Task: estimate the transition-state theory on r2SCAN+rVV10 (no better than guessing on published processes) result for the initial uptake of MoF6 after the inhibitor bis(dimethylamino)dimethylsilane (100 Pa; a full layer wherever it stays) on bare W(110) vs. amorphous Si3N4, NH2 and NH densities 4.3 and 4.3 nm⁻² (precursor partial pressure 10 Pa) (remark: this method missed its lab check on sticking probabilities; first steps on ideal surfaces, not a film's selectivity; one patch of a glass that a learned potential made; the slab has a lower form; this approach missed its lab check on selectivity; uptake on W(110) may be too high).
Answer: base-10 logarithm of the uptake rate on W(110) relative to Si3N4 at 250 °C 0.2 and base-10 logarithm of the uptake rate on W(110) relative to Si3N4 at 400 °C 1.0